Computed values

PBE gives a D022-Ga3Ti(100) slab in No. 139 (7.6 Å film) a work function of 4.34 eV.

rev-vdW-DF2 predicts that a sheet of ZrTiTe4 in P2/m (2 layers) has a work function of 5.10 eV.

r2SCAN gives a N2NbTi(001) slab in No. 141 (8.6 Å film) a work function of 2.79 eV.

PBE gives an AlBiW(100) slab in No. 107 (3.5 Å film) (remark: doubtful: the cells may differ in a second way, such as a distortion that only some of them made, so their differences needn't come from the stated change) a work function of 4.18 eV.

vdW-DF-C09 predicts that a L12 FeNi3(111) slab (6.0 Å film) has a work function of 5.08 eV.

PBEsol gives an ordered PtGe0.5Si0.5(010) slab in No. 11 (7.3 Å film) a work function of 4.81 eV.

r2SCAN+rVV10 predicts that the (001) surface of PdSbSe in P213 (12.6 Å film) has a work function of 4.87 eV.

r2SCAN+rVV10 predicts that an IrPtSi2(100) slab in No. 31 (3.5 Å film) has a work function of 4.82 eV.

PBEsol predicts that a CoO2Pt delafossite(11-20) slab (7.0 Å film) has a work function of 4.62 eV.

WC gives As substituting for Te in a sheet of MoTe2 (12.5% As) (remark: doubtful) a work function of 4.93 eV.

PBE predicts that a Ge2NiPd(100) slab in No. 31 (3.5 Å film) has a work function of 4.81 eV.

Measurements on B6Ca (Pm-3m) find a work function of 2.86 eV (thermionic emitter). r2SCAN predicts that a B6Ca(110) slab in No. 221 (5.8 Å film) (remark: doubtful) has a work function of 5.14 eV.

PBEsol predicts that the (11-20) surface of α-Ta2C in P-3m1 (7.7 Å film) has a work function of 3.68 eV.

PBEsol gives an ordered Ta0.5Nb0.5Tc(110) slab in No. 225 (6.8 Å film) a work function of 4.99 eV.

PBE gives the (101) surface of Cu2GeSe4 in I-42m (14.3 Å film) a work function of 5.26 eV.

r2SCAN gives a CoMn(11-20) slab in No. 187 (4.9 Å film) (remark: doubtful) a work function of 4.21 eV.

PBEsol predicts that the (11-20) surface of LaAl2Ge2 in P-3m1 (6.5 Å film) has a work function of 3.66 eV.

LDA predicts that a (001) slab of Si2Ti (about 8 Å thick, with V for the outermost Ti) has a work function of 4.32 eV.

PBEsol gives V_Sb^{0} in a sheet of BiSbSe2Te (20-atom cell) (remark: doubtful) a work function of 5.57 eV.

PBEsol predicts that the (001) surface of V2NbTa2C5 in Immm (23.0 Å film) has a work function of 4.22 eV.

r2SCAN predicts that the (100) surface of Ti4CN in Cmmm (14.1 Å film) has a work function of 3.63 eV.

Measurements on Ga0.75Al0.25N (alloy, P63mc) find a work function of 2.9 eV (film, (000-1) face, Si-doped n-type, N-polarity, 20 nm strained on GaN, cleaned surface, UPS). PBE gives an ordered Ga0.75Al0.25N(010) slab in No. 12 (4.5 Å film) a work function of 4.74 eV.

HSE03 gives a (010) slab of SiZr (about 8 Å thick, with Sn for the outermost Si) a work function of 4.18 eV.

PBE gives a (110) slab of In (about 15 Å thick) a work function of 3.85 eV.

PBEsol predicts that a CoNi2Si6(100) slab in No. 71 (7.6 Å film) has a work function of 4.97 eV.

PBEsol predicts that a CoCu(11-20) slab in No. 187 (7.4 Å film) has a work function of 4.53 eV.

RPBE gives a MoSi6W2(100) slab in No. 12 (7.8 Å film) a work function of 4.33 eV.

LDA gives the (100) surface of RuB2 in Pmmn (10.0 Å film) a work function of 5.29 eV.

PBEsol gives the (001) surface of rock-salt ScSb in Fm-3m (8.8 Å film) a work function of 4.07 eV.

PBE gives a FeNi(100) slab in No. 129 (5.0 Å film) a work function of 4.32 eV.

rev-vdW-DF2 predicts that a sheet of CoNiAsI in P3m1 (2 layers) (remark: doubtful) has a work function of 3.90 eV.

PBEsol predicts that the (001) surface of Ru2Rh in Cmcm (4.3 Å film) has a work function of 5.19 eV.